Simulation summary

Crystal & Space group & Case & Method & Remark & Result \\
\hline
In$_{9}$SnBi$_{2}$ & P4/mmm, tetragonal & neutral $\mathrm{V_{In}}$ (site 2 of 4), 24-atom cell, from the pure elements & HSE06 & doubtful: it includes the strain energy of another functional's geometry & defect formation energy 0.26 eV \\
WMoSe2Te2 & - & neutral W-on-Mo antisite in a sheet, 36-atom cell & r2SCAN & - & valence band maximum below the vacuum level 5.09 eV \\
Pb$_{4}$GeTe$_{5}$ & R$\bar{3}$m, rhombohedral & - & HSE06 & - & computed electronic band gap 1.03 eV \\
Rb$_{2}$NaHoF$_{6}$ & Fm$\bar{3}$m, no. 225 & potassium at the rubidium position, 1 out of 6 & r2SCAN & doubtful: the cell isn't fully relaxed & computed largest eigenvalue gap in the neighborhood of the Fermi level 1.493 eV; computed E$_{gap}$ (HOMO-LUMO) 0.000 eV \\
MgAl$_{2}$Se$_{4}$ & I$\bar{4}$, tetragonal & neutral $\mathrm{Al_{Mg}}$, 56-atom cell, from the pure elements & SevenNet-l3i5 (machine-learned potential) & - & defect formation energy 0.88 eV \\
Ca$_{2}$MnBr$_{6}$ & P$\bar{3}$1m, trigonal & neutral $\mathrm{Ca_{i}}$, 27-atom cell & HSE06 & - & computed largest eigenvalue gap in the neighborhood of the Fermi level 2.670 eV; total spin moment per cell 13 Bohr magnetons; max. atomic spin moment m$_{s}$ 4.578 Bohr magnetons \\
Ti$_{2}$Pt$_{3}$ & Cmcm, orthorhombic & - & HSE06 & - & computed electronic band gap 0.00 eV \\
NaNb3O8 & Pmmn & Hf substituting for Nb (4-fold site), 1 in 12 & PBEsol & - & total spin moment per cell 1 Bohr magnetons; max. atomic spin moment m$_{s}$ 0.248 Bohr magnetons \\
Ca$_{2}$Mg$_{2}$Ag$_{5}$Au$_{3}$In$_{4}$ & Cm, monoclinic & - & mBEEF & doubtful: it includes the strain energy of another functional's geometry & ΔH$_{f}$ -0.40 eV per atom \\
Np$_{4}$SO$_{3}$ & Pm$\bar{3}$m, cubic & $\mathrm{Ta_{Np}}$ (next to 4 O and 2 S), 12.5% Ta & r2SCAN & - & total spin moment per cell 26.18 Bohr magnetons; max. atomic spin moment m$_{s}$ 3.986 Bohr magnetons \\
Y$_{3}$CoAl$_{3}$Si$_{2}$ & P31m, trigonal & - & SCAN & - & electronic density of states near the Fermi level (within about 0.4 eV) 0.310 states/eV per atom \\
Tl$_{2}$ZrBr$_{6}$ & C2/m, monoclinic & (110) slab, 11.9 Å film & LDA & doubtful: the cells may differ in a second way, such as a distortion that only some of them made, so their differences needn't come from the stated change & E$_{vac}$ − E$_{CBM}$ 4.27 eV \\
Hf3Si & - & (111) film, about 7 Å thick, with Ni for the outermost Hf & HSE06 & doubtful: this k-mesh is coarse for a metal & work function Φ 4.52 eV \\
Ta3V5Mo4Os4 & P-43m & - & OFR2 & - & computed electronic band gap 0.00 eV \\
TaNb$_{8}$ & I4/mmm, tetragonal & - & PBEsol & - & V/N 17.5 Å^3/atom \\
Al$_{2}$BAs$_{3}$ & I$\bar{4}$m2, tetragonal & (100) slab, 9.4 Å film & PBEsol & - & avg. NN distance r$_{NN}$ 2.270 Å; slab thickness between the outermost nuclei 8.326 Å; shortest nearest-neighbor distance 2.039 Å \\
tellurium disulfide & C2, monoclinic & - & PET-OMAD-S+D3(BJ) (machine-learned potential) & - & Poisson's ratio (Hill) 0.275; polycrystalline longitudinal sound velocity 3.674 km s⁻¹; shear sound speed (polycrystalline) 2.048 km s⁻¹; θ$_{D}$ from the mean sound velocity 241.4 K \\
Ba$_{2}$TaO$_{4}$ & I4/mmm, tetragonal & (001) slab, 19.9 Å film & SevenNet-0 (machine-learned potential) & - & E$_{surf}$ 0.11 J/m^2 \\
Mg$_{6}$IrPd$_{2}$ & P$\bar{3}$m1, trigonal & (10$\bar{1}$0) slab, 7.9 Å film & PBEsol & - & E$_{surf}$ 1.17 J/m^2 \\
W4MoS10 & R3m & - & r2SCAN+D3(BJ)-ATM & - & computed largest eigenvalue gap in the neighborhood of the Fermi level 0.899 eV; computed E$_{gap}$ (HOMO-LUMO) 0.899 eV \\
V$_{2}$CS & R$\bar{3}$m, rhombohedral & - & SevenNet-l3i5 (machine-learned potential) & - & ΔH$_{f}$ -0.69 eV per atom \\
Ba$_{2}$Au$_{3}$InGa$_{4}$ & P$\bar{4}$m2, tetragonal & neutral $\mathrm{Ga_{Au}}$ (4-fold site), 30-atom cell, from the pure elements & PBEsol & - & defect formation energy 0.16 eV \\
Ta2Nb5 & I4/mmm & (110) surface, 9.3 Å film & r2SCAN & - & computed electronic band gap 0.00 eV \\
ordered Mg$_{0.5}$Cd$_{0.5}$Te & Cm, monoclinic & (010) slab, 9.2 Å film & PET-OMAD-S+D3(BJ) (machine-learned potential) & - & E$_{surf}$ 0.50 J/m^2 \\